According to HISS, the (100) surface of AuAg2Sn [I-4m2] (8.6 Å film) has a work function of 4.39 eV.
According to DFT (r2SCAN), a Bi atom occupying a Zr lattice site in a sheet of ordered Hf0.5Zr0.5SSe (25% Bi doping) has a work function of 6.53 eV.
At the MS-B86bl level, the (100) surface of SrRh2SiAs [I4mm] (4.1 Å film) shows a work function of 3.77 eV.
According to DFT (PBEsol), the (0001) facet of Ta2Mo5 [#166] (19.3 Å thick film) has a work function of 4.04 eV.
At the v2-sregTM level, the (100) surface of TaPd8 [I4/mmm] (4.1 Å film) shows a work function of 4.72 eV.
According to HSEsol, the (010) facet of Au2Ag7Ga2 [#12] (4.0 Å thick film) has a work function of 4.23 eV.
According to hybrid DFT (HSE06), the (100) surface of GdCu2Ge2 [I4/mmm] (6.0 Å film) has a work function of 4.24 eV.
At the DFT (PBEsol) level, the (110) facet of IrGe2 [#225] (8.4 Å thick film) shows a work function of 4.79 eV.
According to N12, the (11-20) surface of V4ZnC2S [P-6m2] (6.0 Å film) has a work function of 3.78 eV.
At the DFT (PBEsol) level, the (110) facet of TiPdSi [#62] (6.4 Å thick film) shows a work function of 4.13 eV.
At the r2SCAN+D3(BJ)-ATM level, the (001) facet of NbSn2 [#139] (13.9 Å thick film) shows a work function of 4.01 eV.
According to DFT (r2SCAN), an O atom occupying a P lattice site in a sheet of GeP (site fraction 1/18) (remark: doubtful) has a work function of 4.73 eV.